harmonic transition-state theory on rev-vdW-DF2 predicts that cleavage of CH₃N(CH₂)CH₃* into N(CH₃)₂* and CH₂* on γ-TiAl(110) terminated by Al (remark: this method missed its lab check on barriers) has a log10 kf(200 °C) in s⁻¹ of 6.1, a log10 kf(300 °C) in s⁻¹ of 7.5, a log10 kf(400 °C) in s⁻¹ of 8.4 and a log10 of the backward rate constant in site⁻¹ s⁻¹ at 300 °C and unit coverages of -0.5. harmonic transition-state theory on optB88-vdW//rev-vdW-DF2 predicts that the reaction Ir(CH2CHCH)(CO)3* → Ir(CO)3* + CH2CHCH* on Al/Ir-terminated IrAl(110) (remark: the same calculation in rev-vdW-DF2 missed its lab check on barriers) has a log10 kf(200 °C) in s⁻¹ of 8.4, a log10 kf(300 °C) in s⁻¹ of 8.9, a log10 kf(400 °C) in s⁻¹ of 9.4 and a log10 of the backward rate constant in site⁻¹ s⁻¹ at 300 °C and unit coverages of 5.4. r2SCAN+rVV10 predicts that the reaction [S]* + MoF6 → F* + [S]MoF5* at a full inhibitor layer of butanethiol (bound by BuSH → C4H9* + S* + ½ H2; 2.7 per nm²) on clean W(110) surface (1.48 nm² supercell) (remark: not checked against measurements) has a ΔE_rxn (separated reactants → adsorbed products) of -1.88 eV and a reaction energy from the separated reactants to the separated products of 4.10 eV. r2SCAN+rVV10 gives CH₂ adsorbed on OH-terminated amorphous Al₂O₃ (7.2 OH nm⁻²) (associative (non-dissociative) adsorption at 0.90 nm⁻²) (remark: one small patch, and a learned potential made the glass; the surface is metastable, as it has a lower form; at best metastable, as a reacted form is lower in r2SCAN+rVV10; a bond of the surface opens) a sum of the net atomic Bader charges over the adsorbate of -0.22 e, a vacuum level shift ΔE_vac due to adsorption of -0.64 eV and a modulus of the adsorbate's Hirshfeld-projected spin magnetic moment of 0.00 Bohr magnetons. LAK with a full core hole on r2SCAN geometries predicts that an O atom (neighbours Zn at 1.97 Å (which has 4 O), In at 2.03 Å (4 O), In at 2.15 Å (6 O)) in low-density a-InGaZnO₄ (ρ = 4.75 g/cm³) (pristine structure from quench run 3, 1 eV line broadening, absolute energy scale set by the measured peak of ZnO) (remark: not checked against measurements; a learned potential made the glass) has an O K-edge absorption cross section at the 1st of 3 peaks of 0.86 Mb, an O K-edge absorption cross section at the 2nd of 3 peaks of 0.78 Mb and an absolute height of the 3rd of 3 oxygen K-edge absorption peaks of 0.37 Mb. transition-state theory on rev-vdW-DF2//r2SCAN+rVV10 predicts that the reaction MoCl5 → MoCl4* + Cl* at a full inhibitor layer of aniline (bound by aniline → C6H6N* + ½ H2; 3.4 per nm²) on bare WC(0001), ending in W (0.88 nm² slab cell, gas phase at 10 Pa) (remark: not checked against measurements; each molecule is taken to wait as the bound ion; from a constrained structure, not a true saddle; other bonds change too; the adsorbed precursor is ionized, so this holds only at about one per cell; the top may be a constrained point on the way into the layer; with estimated vibrations) has a log10 of the site-normalised net rate (s⁻¹) at 250 °C, parallel reactions not considered of 2.6, a log10 of the site-normalised net rate (s⁻¹) at 400 °C, parallel reactions not considered of 3.9 and a log10 of the site-normalised net rate (s⁻¹) at 550 °C, parallel reactions not considered of 3.9. PBEsol ΔSCF on r2SCAN+rVV10 geometries gives an O atom (in Cl2H2MoNO; bonded to Mo) of the adsorbed product of the step O-MoOCl3* + NH3 → O-MoOCl2(NH2)* + HCl (earlier: MoOCl4 binds at O-H and loses Cl as HCl) on α-cristobalite SiO₂(101) surface with 4.9 single silanol groups per nm² (adsorbate coverage of 0.61 per nm²) (remark: its lab check passed, but had no case like this; the product may have lower forms) a BE(O 1s) relative to E_vac of the surface prior to adsorption (single-line experimental calibration) of 538.06 eV and an O 1s core-level shift with respect to the substrate line of 0.12 eV. HSE06 on r2SCAN geometries predicts that an O atom (of a hydroxyl; neighbours Zn at 1.98 Å (which has 4 O), Zn at 2.09 Å (4 O), Zn at 2.13 Å (5 O); H at 1.026 Å; 1.03 Å from the defect) at interstitial H (charge +1; as a hydroxyl; nearest metals Zn at 2.3 Å, Zn at 2.3 Å, Zn at 2.5 Å, Zn at 2.5 Å and In at 2.6 Å) in a-In-Zn-O (cation ratio In:Zn = 1:3) (remark: such values missed their lab check; a learned potential made the glass) has an oxygen-17 quadrupolar coupling C_Q of -3.11 MHz and a η (EFG) of 0.65.